We ran hybrid DFT (HSE06) on the Li$_4$UO$_5$(110) surface in I4/m (thickness t = 4.7 Å) and found that its ionization energy is 6.21 eV. We ran GAM on the CaLaSi$_2$(001) surface in Cmcm (thickness t = 13.1 Å) and found that its calculated band gap is 0.00 eV.